Calculated properties

* Rb2GeBr2F4 (I4/mmm): r2SCAN with spin–orbit coupling valence spin splitting 0.00 meV, valence spin splitting coefficient α 0.00 eV Å, conduction spin splitting 0.00 meV, conduction spin splitting coefficient α 0.00 eV Å
* PdCuZn2 (Pmmn): r2SCAN meta-GGA interband ε2 (3 eV) 7.0, interband ε2 (5 eV) 6.6
* La9Ni5O19 (Fmm2): r2SCAN+U net magnetic moment 0.00 μB/atom
* FeCr2Se4 (C2/m): r2SCAN meta-GGA electron mass (along b) 5.3 m_e, electron mass (at 8° from the normal to the bc plane) 18 m_e, electron mass (at 8° from c) 33 m_e
* Ag4Te2Se (C2/m): r2SCAN meta-GGA wavelength (dip in reflectance) 420 nm, reflectance (dip in reflectance) 34 %
* Ca2MgI6 (P-31m): r2SCAN with spin–orbit coupling valence spin splitting 0.00 meV, valence spin splitting coefficient α 0.00 eV Å, conduction spin splitting 0.00 meV, conduction spin splitting coefficient α 0.00 eV Å
* BaZnMnTe3 (Cmcm): r2SCAN+rVV10 calculated band gap 1.17 eV
* HfTi2Rh (Immm): r2SCAN meta-GGA electrons per atom (filled shells, Hf 5d) 3.0, band centre from the Fermi level (filled shells, Hf 5d) -2.31 eV, electrons per atom (filled shells, Ti 3d) 2.9, band centre from the Fermi level (filled shells, Ti 3d) -1.36 eV, electrons per atom (filled shells, Rh 4d) 8.3, band centre from the Fermi level (filled shells, Rh 4d) -3.36 eV
* NiPtGa (Pnma): r2SCAN meta-GGA (remark: metallic, and in good metals electrons carry most of the heat) bulk over shear modulus 4.27, longitudinal sound speed 4.43 km/s, transverse sound speed 1.87 km/s, mean sound speed 2.12 km/s, Debye temperature 267 K, minimum lattice thermal conductivity 0.81 W/(m K)
* KCoRhF6 (P312): r2SCAN+U energy above hull 6 meV/atom, density 3.69 g/cm³
* BaRuInP (P4/nmm): r2SCAN+rVV10 states at the Fermi level 0.26 per eV per atom
* AgPd3S4 (P42/m): r2SCAN meta-GGA absorption of a small sphere in water (400 to 700 nm) 13 μm²/μm³, absorption of a small sphere in water (700 to 1350 nm) 4.8 μm²/μm³
* Co3Ir (Pmm2): r2SCAN meta-GGA sizes of spin moments (with spin-orbit coupling, Ir) 0.58 μB, net spin moment (with spin-orbit coupling) 6.02 μB per formula unit
* LaAg2Zn2 (I4/mmm): r2SCAN meta-GGA mean Bader charge (La) 1.58 e, mean Bader charge (Ag) -0.76 e, mean Bader charge (Zn) -0.03 e
* SnGe2Br6 (P-3m1): r2SCAN+rVV10 mean electron effective mass 0.47 m_e
* BaPtIn3 (I4mm): r2SCAN meta-GGA states at the Fermi level 0.49 per eV per atom